* BiAuO₂ (space group No. 63): r2SCANh computed band gap 1.17 eV
* K₂Pt₂V₂OS₇(201) surface (space group No. 31): r2SCAN+rVV10 (remark: perhaps lowered by a distortion) surface energy 0.45 J/m2
* lithium metatantalate (LiTaO₃) (space group No. 62): r2SCAN meta-GGA computed band gap 3.18 eV; vs experimental value: LiTaO3 (R3c): band gap = 4.6 eV
* MnIn₄ON₄ (space group No. 36): HSE06 hybrid DFT computed least direct gap 0.73 eV
* IrCu (space group No. 166): r2SCAN meta-GGA (remark: the magnetic order is undecided) net moment 0.15 μB/atom
* Y₂CuAl₃ (space group No. 194): r2SCAN meta-GGA mean energy of a set of vacancies 1.69 eV
* AgAuSc₂O₄ (space group No. 166): r2SCAN+rVV10 net moment 0.00 μB/atom
* Ba₃In₂O₆(001) surface (space group No. 139): the study of adsorption in HSE06+D4 (starting from r2SCAN's structures) adsorption energy of CO by HSE06+D4 -0.53 eV
* Sr₁₂Ge₃SiO₈ (space group No. 197): r2SCAN meta-GGA net moment 0.00 μB/atom
* LaZn2AlSi (space group Imm2), (103) surface: r2SCAN+rVV10 surface energy 1.28 J/m2
* CsHf₁₂In₃Bi₃ (space group No. 166): r2SCAN+rVV10 net moment 0.00 μB/atom
* La2Ta3Nb3O18 (space group P-6): r2SCAN meta-GGA energy of formation -2.94 eV/atom
* Ga2AlN3 (space group P-4m2): r2SCAN meta-GGA density 5.21 g/cm³, energy above competing phases 16 meV/atom, cohesive energy 4.89 eV/atom
* GdCd₇Zn₈SbTe₇Se₈(112̄0) surface (space group No. 160): r2SCAN+rVV10 surface energy 0.48 J/m2
* TiCoGa₅ (space group No. 123): r2SCAN meta-GGA shear modulus 59 GPa, Young's modulus 153 GPa
* Mn₃Sb (space group No. 194): r2SCAN meta-GGA volume 16.5 Å³/atom